DFT results

the Hf₆In₂N (0001) surface (space group P3̄m1) (15.3 Å thin film) was studied in r²SCAN, where its mean nearest-neighbour distance equals 2.425 Å, its height difference between the highest and lowest nuclei in the film equals 13.08 Å and its smallest interatomic separation equals 2.203 Å.

The (010) surface of FeCo5 (space group Cmmm) (15.8 Å film) was studied in r²SCAN, where its mean nearest-neighbour distance equals 2.461 Å, its height difference between the highest and lowest nuclei in the film equals 14.20 Å and its smallest interatomic separation equals 2.434 Å.

Within GGA-PBEsol, the ScAu₈Ga₂ (100) surface (space group P1̄) (9.9 Å thin film) is found to have a mean nearest-neighbour distance of 2.641 Å, a height difference between the highest and lowest nuclei in the film of 8.864 Å and a smallest interatomic separation of 2.548 Å.

Within GGA-PBEsol, a slab cut parallel to the (110) plane of Ni₃InAl₂ (approximately 8 Å thick, indexed in the ordered unit cell, with Ga on the outermost Al sites) is found to have a mean nearest-neighbour distance of 2.446 Å, a geometric thickness (center to center of the outermost atoms) of 6.743 Å and a nearest-neighbor distance between a substituted site and the rest of the film of 2.444 Å.

Within GGA-PBEsol, a slab cut parallel to the (100) plane of TiPt₅ (≈10 Å thick, Pt → Cu substitution at the outermost Pt sites) is found to have a mean nearest-neighbour distance of 2.567 Å, a geometric thickness (center to center of the outermost atoms) of 7.329 Å and a nearest-neighbor distance between a substituted site and the rest of the film of 2.522 Å.

the Ca₃PdAl₃Ge₂ (101̄0) surface (space group P6̄2m) (12.0 Å thin film) was studied in r²SCAN, where its mean nearest-neighbour distance equals 2.765 Å, its height difference between the highest and lowest nuclei in the film equals 11.20 Å and its smallest interatomic separation equals 2.651 Å.

Within r²SCAN, the (110) surface of SrY2Ni4Ga2 (space group C2/m) (7.6 Å film) is found to have a mean nearest-neighbour distance of 2.506 Å, a height difference between the highest and lowest nuclei in the film of 6.389 Å and a smallest interatomic separation of 2.308 Å.

the Zn₆InGa₈ (0001) surface (space group R3̄) (9.4 Å thin film) was studied in GGA-PBEsol, where its mean nearest-neighbour distance equals 2.583 Å, its height difference between the highest and lowest nuclei in the film equals 8.573 Å and its smallest interatomic separation equals 2.540 Å.